{"compound": "trigonal Sn2SrTe3", "space_group": "P-3m1", "method": "HSE06", "second-order elastic constant C13 [GPa]": 30.43, "second-order elastic constant C33 [GPa]": 63.61, "second-order elastic constant C44 [GPa]": 38.00, "Poisson's ratio (Hill)": 0.242, "isotropic aggregate VP [km s⁻¹]": 3.593, "transverse sound velocity vt of the polycrystalline aggregate [km s⁻¹]": 2.096}
{"compound": "tetragonal ordered Mg0.5Cd0.5Y", "space_group": "P4mm", "method": "PBEsol", "second-order elastic constant C13 [GPa]": 36.80, "second-order elastic constant C33 [GPa]": 75.56, "second-order elastic constant C44 [GPa]": 40.77, "ħω_p (directional average) [eV]": 4.062, "intraband plasma energy for polarisation parallel to the basal plane [eV]": 4.421, "Drude ħω_p (c-axis component) [eV]": 3.228}